{"formula": "gas-phase dissociation Ti(NMe2)(OH)2⁻ → Ti(NMe2)(OH)⁻ + OH", "xc": "ωB97M-V//ωB97X-D3(BJ)", "remark": "not checked against measurements; a ground state's spin is unsure", "E_diss at 0 K [eV]": 4.89}